First-principles data

PBEsol ΔSCF on r2SCAN+rVV10 geometries run on bare W(110), C atom (in C5H5; bonded to H and 2 C, and to W of the surface; C-C 1.47 to 1.49 Å, C-surface W 2.13 Å; one of 2 alike) of the adsorbed product of the step CoCp2 → Co(C5H5)* + C5H5*, coverage 0.88 per nm² (remark: its lab check passed, but had no case like this; the product may have lower forms) finished: core-level C 1s binding energy (from the Fermi level, calibrated to one measured line) = 283.82 eV
RPBE run on a single Bi adatom on bare TiC(100), unreacted with the surface (remark: the same calculation in r2SCAN+rVV10 missed its lab check) finished: binding energy against the free atom (positive if bound) = 1.66 eV
r2SCAN meta-GGA run on Be-doped InAlP₂ (P-4m2, 1.4×10²¹ cm⁻³, 12.5% of In sites substituted), long-range-ordered alloy, regularly spaced neutral dopants, constrained to the pristine r2SCAN cell, no SO coupling (remark: the same calculation in HSE06 missed its lab check) finished: optical effective mass along c (undoped host with as many holes in rigid bands) = 0.723 m_e, optical effective mass perpendicular to c (undoped host with as many holes in rigid bands) = 0.680 m_e
r2SCAN+rVV10//rev-vdW-DF2 run on the reaction CHCCHCH(O)CCHC* → CHCCH(O)CHCCH* + C* on Rh(100) (remark: not checked against measurements) finished: reaction energy (each species adsorbed separately) = -1.11 eV
DFT (PBEsol) run on Ru(0001) (clean), band of the Al-C stretch of CH3 bonded to Al (one mode per cell) at the reacting site after the step AlMe2(OiPr) → AlMe(OiPr)* + Me*, lateral cell size 1.0 nm² (remark: the product may have lower forms) finished: mean length of the stretching bonds = 1.962 Å
optB88-vdW//rev-vdW-DF2 run on the reaction Rh(cyclo[CCHCHCHCH])* → Rh* + cyclo[CCHCHCHCH]* on Si-terminated MnP-type RhSi(011) (axes b < a < c) precovered with 15.2 Si per nm², 1.58 nm² cell (remark: the same calculation in rev-vdW-DF2 missed its lab check on clean surfaces' barriers; the surface itself rearranges; an adsorbed state may be short-lived; the saddle has no imaginary mode on a rigid slab) finished: activation barrier from the adsorbed reactant = 1.15 eV
ωB97X-D3(BJ) run on gas-phase reaction Rh(hfac)(CO) + Si₂H₆ → Rh(SiH₃)₂(hfac)(CO), hfac: hexafluoroacetylacetonate finished: Hirshfeld charge on the Rh in the first reactant = 0.31 e, Si-Si distance (reacting bond in the second reactant) = 2.33 Å, Si-Si Mayer bond order (reacting bond in the second reactant) = 0.95, Hirshfeld charge on the Si at the reaction site in the second reactant = 0.2 e
HSE06 hybrid DFT run on diamond cubic silicon [Fd3̄m, No. 227], Siᵢ defect, overall spin moment 0 μB when the defect charge is +2, 1 μB when it is +1 (remark: one charge is never the lowest (negative U)) finished: mass-weighted displacement ΔQ between the charge states (+2/+1) = 2.87 amu^½ Å, largest displacement of an atom between the charge states (+2/+1) = 0.47 Å
r2SCAN meta-GGA run on alpha-aluminum oxide [R3̄c, No. 167], Hᵢ-Ca_Al, charge 0, atom: O with 1 H at 0.98 Å, 3 Al at 1.91 to 2.14 Å and 1 Ca at 2.37 Å, 1.0 Å from the defect finished: Bader charge of O (ground state) = -1.54 e, change in the Bader charge of O (from the perfect crystal) = 0.13 e
HSE06-D3(BJ)//r2SCAN+rVV10 run on adsorbate-free m-ZrO₂(1̄11), ligand transfer O* + COCl2 → O-COCl* + Cl*, which hands Cl to a top Zr atom (originally bonded to 6 O), lateral cell area of 1.33 nm² (remark: not checked against measurements) finished: adsorption energy before reaction (negative if bound) = -0.86 eV, reaction energy (from the separated reactants to the product) = -3.07 eV
HSE06 hybrid DFT run on N vacancy with added H near the HfO₂/GaN(0001) interface, 1.5 Å inside GaN from interface 1, HfO₂/GaN on the (0001) Ga face (remark: one site in one model; the defect moves or rebonds away from this site; includes a wider rearrangement of the stack; its depth differs with its charge; not checked against measurements) finished: binding energy (positive if bound) relative to interstitial H 5.1 Å into the GaN (Fermi level at the CBM of GaN) = 0.58 eV
PBEsol on r2SCAN geometries run on diniobium nitride (Nb₂N) [P3̄1m, No. 162], Bi_N defect, most stable of the symmetry-inequivalent sites, chemical-potential limits from the pure elements or the onset of spontaneous vacancies, other compounds neglected (remark: not checked against measurements) finished: solution energy (Nb-rich, Bi from bulk Bi) = 7.61 eV, solution energy (N-rich, Bi from bulk Bi) = 10.83 eV